Computed values

1. PrTlTe$_2$ [R$\bar{3}$m, no. 166]: HISS largest spin moment on one atom 2.219 μB